Simulation summary

* wurtzite ZnO (P63mc), S on O's site, charge +1, spin 1/2, about C1 symmetry, nucleus: Zn with 3 O at 1.93 to 1.94 Å and 1 S at 2.28 Å, 2.28 Å from the atom with the most spin, the lower in isotropic coupling's size of 2 such: HSE06 (remark: this charge is never the stable one; not fully relaxed; probably depends on the cell's size; sensitive to the k-mesh; the isotropic part lacks core polarization) ⁶⁷Zn principal hyperfine coupling constant (smallest in magnitude) -16.3 MHz, zinc-67 hyperfine interaction along the principal axis of intermediate coupling strength -25.5 MHz, largest-magnitude principal value of the ⁶⁷Zn hyperfine tensor -30.8 MHz